Crystal & Method & Result \\
\hline
P-doped a-Ti$_{0.33}$Si$_{0.67}$/Si contact (sample 3, dopant on Si site 1 in plane 1, with 4 Si neighbors) & r2SCAN (our DFT code, unrelaxed, k points: 4) & segregation energy from the bulk -0.51 eV; shift of the electron barrier -0.367 eV \\
O on W(110) under -3% strain & BEEF-vdW (VASP, free layers: 4, k points: 12, layers: 7) & O adsorption energy at 1/4 ML -3.80 eV \\